Calculated properties

formula; space group; system; method; remark; result
(010)-oriented In5PAsSb3 surface; Imm2; 4.5 Å film; optPBE-vdW; doubtful: it includes the strain energy of another functional's geometry; surface energy 0.4 J/m²
Hf2Nb4CN5; P3m1; point defect Vac_Nb^{×} (site 1 of 4), 48-atom cell; r2SCAN; -; "mean outward shift of the defect site's first shell of neighbours 0.059 Å; largest shift of a host atom 0.097 Å"
thallium bromide (TlBr); P63/mmc; point defect Zn_Tl, 1 in 18; HSE06; doubtful: it includes the strain energy of another functional's geometry; substitution energy 1.6 eV
Mg12B23C; R32; far pair; r2SCAN; -; "density of states within about 0.4 eV of the Fermi level 0.204 states/eV per atom; interaction energy of the pair (negative for attraction) -0.007 eV"
PdTl2Br5Cl; I4mm; -; r2SCAN; -; electron effective mass 0.44 electron masses
(11-20)-oriented LaFe2Si surface; R-3m; 6.1 Å film; HSE06; -; calculated band gap 0.0 eV
rubidium silver bismuth chloride (Rb2AgBiCl6); I4/m; (100)-oriented surface, 7.3 Å film; HISS; -; calculated band gap 4.5 eV
PdGeS; Pca21; neutral Ge vacancy, 24-atom cell, from the pure elements; r2SCAN+SOC; doubtful: it includes the strain energy of another functional's geometry; formation energy 3.1 eV